{"compound": "CIN", "space_group": "#160", "method": "HSE06+BSE", "binding energy of the lowest direct exciton [eV]": 2.087, "energy of the lowest bright exciton [eV]": 3.768, "refractive index at 589 nm with excitons": 1.954}
{"compound": "NiAu₄", "space_group": "#139", "method": "vdW-DF-cx", "density of states within about 0.2 eV of the Fermi level [states/eV per atom]": 0.478}
{"compound": "Pd₈Sn₃", "space_group": "#12", "method": "PET-OMAD-S (machine-learned potential)", "volume [Å³ per atom]": 16}
{"compound": "Pb5STe4", "space_group": "R-3m", "method": "DFT (r2SCAN)", "volume [Å³ per atom]": 33}